First-principles data

SCAN run on tetragonal Mg₂YCSb in P4/mmm finished: average volume per atom = 19.4 Å³/atom
DFT (PBEsol) run on tetragonal ordered Hf₀.₇₅Ti₀.₂₅O₂ in I4̄2m finished: harmonic average of the effective mass of holes over crystal directions = 1.579 mₑ
hybrid DFT (HSE06) run on SnPtS₂Se₂, isolated sheet, biaxial strain ε_∥ = +2.4% (remark: doubtful: the k-points may have missed a band edge, or a crossing of bands) finished: computed electronic band gap = 1.67 eV
PBE0 run on monoclinic SnSSe in Cc, ε_[010] = -0.8%, uniaxial finished: computed lowest direct band-gap energy E_dir = 3.186 eV
revPBE run on hcp scandium in P6₃/mmc finished: electronic DOS in a window of about ±0.2 eV centered on the Fermi energy = 2.082 states/eV per atom, Fermi-surface average of v_F = 2.217 10⁵ m/s
DFT (PBE) run on monoclinic ordered Hf₀.₅Zr₀.₅O₂ in P2₁, ε_biax = +1.6% in the (100) plane finished: average electron effective mass = 1.35 mₑ
PBE+U run on triclinic MgFeTi₂O₆ in P1 finished: maximum spin magnetic moment on a single atom = 3.730 μ_B
optB88-vdW run on Sr2TiTaO6 in P4/mmm finished: electronic DOS in a window of about ±0.2 eV centered on the Fermi energy = 0.218 states/eV per atom
SevenNet-l3i5 (machine-learned potential) run on trigonal Cs₄RuPtF₁₂ in P3̄m1 finished: formation enthalpy = -2.31 eV per atom
DFT (r2SCAN) run on rhombohedral Na₂TaNbO₆ in R3 (remark: doubtful: it includes the strain energy of another functional's geometry) finished: formation enthalpy = -2.79 eV per atom
DFT (r2SCAN) run on B20 manganese silicide (remark: doubtful: it includes the strain energy of another functional's geometry) finished: formation enthalpy = -0.32 eV per atom; vs measured: formation enthalpy -60.7 kJ/mol, or -0.315 eV/atom (298 K)
DFT-LDA run on Janus PtSSe in P3m1 (remark: doubtful) finished: electronic DOS in a window of about ±0.2 eV centered on the Fermi energy = 0.171 states/eV per atom